{"compound": "Pt2 Se4 Te1", "space_group": "P3m1", "method": "r2SCAN+rVV10", "cell volume per atom [Å^3/atom]": 22.4}
{"compound": "Ga2 Pt2 Te5", "space_group": "C2/m", "method": "r2SCAN+rVV10", "formation enthalpy [eV atom⁻¹]": -0.36}